{"formula": "the reaction CH3OH* + Cl* → CH3O* + HCl* on Mo(110) precovered with 5.3 Cl per nm²", "case": "1.12 nm² cell", "xc": "harmonic transition-state theory on rev-vdW-DF2", "remark": "this method missed its lab check on clean surfaces' barriers; an adsorbed state may be short-lived; the layer rearranges into a higher form than its reference, and a lower one may exist", "log10 of the reverse rate constant in s⁻¹ at 300 °C, per site at unit coverages": 11.9}
{"formula": "CH₂C(CH₂)NC(CH₂)N* → CH₂C(CH₂)N* + CH₂CN* step on the Ni/Si-terminated NiSi(010) slab (bulk axes ordered b < a < c)", "xc": "harmonic transition-state theory on rev-vdW-DF2", "remark": "this method missed its lab check on barriers; the barrier may be too low, as DFT didn't follow the whole path", "log10 of the reverse rate constant in s⁻¹ at 300 °C, per site at unit coverages": 4.4}
{"formula": "decomposition of adsorbed Ru(C₆H₆)(chd) to adsorbed Ru(C₆H₆) and adsorbed 1,3-cyclohexadiene on Ru(101̄1)", "case": "chd: 1,3-cyclohexadiene", "xc": "harmonic transition-state theory on RPBE//rev-vdW-DF2", "remark": "an adsorbate's ring lies on the surface, and has nearly left its metal; the path may rise further; only an estimate, as no saddle converged", "log10 of the reverse rate constant in s⁻¹ at 300 °C, per site at unit coverages": -12.9}
{"formula": "reaction Ir(EtCp)(chd)* → Ir(cyclo[CH2CHCHCHCHCH])(EtCp)* + H* on Ir(111)", "case": "chd: 1,3-cyclohexadiene", "xc": "harmonic transition-state theory on rev-vdW-DF2", "remark": "this method missed its lab check on barriers; an adsorbate's ring lies on the surface, and has nearly left its metal", "log10 of the reverse rate constant in s⁻¹ at 300 °C, per site at unit coverages": -13.9}